DFT results

nitrogen substituting for oxygen in amorphous InGaZnO₄ with a low density of 5.24 g/cm³, 3-fold O site, pre-defect distances 1.86/1.89 Å to Zn and 2.05 Å to In / r2SCAN meta-GGA (remark: a learned potential made the glass; not checked against measurements, and a related check on crystals missed; one site in one model) / energy of reaction of ½N₂ with the oxygen vacancy of charge 0 to give a filled site of charge -1 (Fermi level at the bottom of the conduction band, negative if energetically favourable): 0.42 eV / energy of reaction of ½N₂ with the oxygen vacancy of charge +2 to give a filled site of charge -1 (Fermi level at the bottom of the conduction band, negative if energetically favourable): 0.42 eV